Formula	Symmetry	Method	Shear modulus μ [GPa]	Young's modulus [GPa]	Lateral contraction ratio ν	D$_{calc}$ [g/cm^3]	Bulk modulus [GPa]	Elastic anisotropy index Aᵁ	observed
Ti8Sb	I4/mmm	r²SCAN	45.9	122	0.33	5.29	117	4.7	-
BiNb$_{3}$(PO$_{4}$)$_{6}$	R3	r²SCAN	33.0	82.7	0.25	3.53	55.3	1.2	-
CaPd$_{2}$Al$_{9}$	I4$_{1}$/amd	r²SCAN	31.2	84.4	0.35	4.02	96.2	0.45	-
hilgardite-1A (Ca2B5O9Cl·H2O)	P1	r²SCAN	51.9	130	0.25	2.68	85.0	1.1	density 2.72 g/cm³ (parahilgardite, calculated from X-ray cell)
Ti$_{2}$MoNi	P4/mmm	r²SCAN	72.1	190	0.32	7.19	178	0.38	-
FeCo$_{2}$PdN	P4/mmm	r²SCAN	97.9	254	0.30	8.85	211	0.19	-
BaMnPF	P4/nmm	r²SCAN	35.1	87.6	0.25	4.87	57.3	0.24	-
Ca$_{2}$ZrPd$_{9}$	P4/mmm	r²SCAN	47.9	128	0.33	9.34	126	0.79	-
ZrTi$_{2}$Rh$_{2}$In$_{3}$	Amm2	r²SCAN	58.8	153	0.30	8.29	129	0.06	-
Er$_{3}$Pd$_{20}$P$_{6}$	Fm$\bar{3}$m	r²SCAN	39.9	111	0.39	10.4	169	0.25	-
SrScIn	P4/nmm	r²SCAN	21.6	54.1	0.25	4.23	36.5	0.54	-
SrY$_{3}$Ru	P6$_{3}$/mmc	r²SCAN	21.6	52.9	0.23	4.61	32.3	0.15	-
NiHfF$_{6}$	R$\bar{3}$	r2SCAN+U	26.6	50.2	-0.06	5.15	10.0	4.6	-
AgMg$_{4}$(AsO$_{4}$)$_{3}$	I$\bar{4}$2d	r²SCAN	61.7	159	0.29	4.57	125	0.28	-
ZrPd$_{7}$Sb$_{2}$	I4/mmm	r²SCAN	46.1	125	0.36	9.97	146	1.1	-
HfTiFe$_{2}$Ir$_{2}$Al$_{2}$	P$\bar{4}$m2	r²SCAN	136	339	0.25	11.7	222	0.01	-